{"formula": "amorphous Al2O3 with 7.2 F per nm²", "case": "surface Al atom (bonded to F and 4 O, and to C of the adsorbate; 1.7 Å below the adsorbate-free surface's top heavy atom) beside intact adsorbed Pt(MeCp)Me3, coverage 0.90 per nm²", "xc": "HSE06 ΔSCF on r2SCAN+rVV10 geometries", "remark": "its lab check passed, but had no case like this; one small patch, and a learned potential made the glass; the surface is metastable, as it has a lower form", "Al 2p3/2 binding energy shift relative to the substrate peak [eV]": 0.21}
{"formula": "F-covered AlN(0001) (3 F per 4 topmost Al)", "case": "surface Al atom (bonded to 3 N and F; 1.8 Å below the adsorbate-free surface's top heavy atom; one of 2 alike) beside intact adsorbed SiH4, adsorbate coverage of 1.00 per nm²", "xc": "HSE06 ΔSCF on r2SCAN+rVV10 geometries", "remark": "its lab check passed, but had no case like this; the slab has an unscreened polarization field; the slab's own field lowers the top's lines by roughly 0.55 eV against the substrate's; a bond of the surface opens", "Al 2p3/2 binding energy shift relative to the substrate peak [eV]": 0.89}